At the r2SCAN level, hexagonal N3 Nb2 Ta1 [P-6m2, no. 187] ((0001) biaxial strain, ε_∥ = +3%, ε_⊥ = 0) shows a N(E) within ~0.2 eV of E_F of 0.069 states/eV per atom, an energy difference ΔE with respect to the unstrained lattice of 47.08 meV per atom and an average in-plane stress (tensile positive) of 21.85 GPa.

At the PBEsol level, a 2D sheet of Se1 Sn1 Te1 (at the lattice parameters of MoSeTe) shows a N(E) within ~0.2 eV of E_F of 0.484 states/eV per atom.

According to PBEsol, rhombohedral Bi2 Fe1 O6 Ru1 [R3, no. 146] ((0001) biaxial strain, ε_∥ = -3.6%, ε_⊥ = 0) has a N(E) within ~0.2 eV of E_F of 0.662 states/eV per atom, a spin polarisation in the vicinity of the Fermi level of 11.11 %, a highest spin magnetic moment among all atomic sites of 3.360 μ_B, an energy difference ΔE with respect to the unstrained lattice of 45.36 meV per atom and an average in-plane stress (tensile positive) of -17.27 GPa.

At the WC level, rhombohedral Ba1 Bi1 Hf1 Sb1 [R3m, no. 160] shows a N(E) within ~0.2 eV of E_F of 0.245 states/eV per atom and an average Fermi velocity of 5.619 10⁵ m/s.

According to r2SCAN, tetragonal Ag3 Al5 [P4/mmm, no. 123] has a N(E) within ~0.2 eV of E_F of 0.326 states/eV per atom.

According to r2SCAN, Pd [Fm-3m] (-3% biaxial strain in the (001) plane, other dimensions held) has a N(E) within ~0.2 eV of E_F of 1.899 states/eV per atom, an average Fermi velocity of 3.149 10⁵ m/s, an energy difference ΔE with respect to the unstrained lattice of 35.80 meV per atom and an average in-plane stress (tensile positive) of -14.10 GPa.

According to rVV10, monoclinic Si4 Ti3 W1 [Pm, no. 6] has a N(E) within ~0.2 eV of E_F of 0.585 states/eV per atom.

At the rev-vdW-DF2 level, trigonal Re1 S1 Se1 [P-3m1, no. 164] ((0001) biaxial strain, ε = +2%) shows a N(E) within ~0.2 eV of E_F of 0.693 states/eV per atom.

At the LDA+SOC level, cubic In2 Li1 Pt1 [Fm-3m, no. 225] shows a N(E) within ~0.2 eV of E_F of 0.247 states/eV per atom and an average Fermi velocity of 10.15 10⁵ m/s.

At the PBE level, InAlPSb [P3m1] (+2% biaxial strain in the (10-10) plane) shows a N(E) within ~0.2 eV of E_F of 0.098 states/eV per atom, an energy difference ΔE with respect to the unstrained lattice of 6.841 meV per atom and an average in-plane stress (tensile positive) of 1.914 GPa.

At the LDA level, orthorhombic Hf1 O4 W1 [Cmmm, no. 65] (at the lattice parameters of WRuO4) shows a N(E) within ~0.2 eV of E_F of 0.532 states/eV per atom.

At the r²SCAN+D3(BJ) level, As [Pm-3m] shows a N(E) within ~0.2 eV of E_F of 0.371 states/eV per atom and an average Fermi velocity of 17.21 10⁵ m/s.

According to r2SCAN, hexagonal WC [P-6m2] has a N(E) within ~0.2 eV of E_F of 0.135 states/eV per atom.

According to PBE, hexagonal Cu1 Nb1 [P6_3/mmc, no. 194] (remark: doubtful) has a N(E) within ~0.2 eV of E_F of 0.595 states/eV per atom.

According to MS2, orthorhombic ordered W0.5Mo0.5 [Ama2, no. 40] ((010) biaxial strain, ε = +3.6%) has a N(E) within ~0.2 eV of E_F of 0.499 states/eV per atom.

At the PBE level, monoclinic Ir1 Ni1 Pt2 Si4 [Pm, no. 6] (at 4 gigapascals) shows a N(E) within ~0.2 eV of E_F of 0.254 states/eV per atom.